formula & space group & case & method & remark & result \\
\hline
Ag1 Cu4 Ir1 Ni1 & Cm & - & DFT (r2SCAN) & - & average distance from Cu to its 12 nearest neighbors 2.597 angstrom; average distance from Ag to its 12 nearest neighbors 2.695 angstrom \\
Mg2 Pd3 Y1 & P4/mmm & neutral Y vacancy defect (Vac_{Y}), 24-atom supercell, referenced to the pure elements & DFT (LDA) & doubtful: it includes the strain energy of another functional's geometry & energy of formation 3.54 eV \\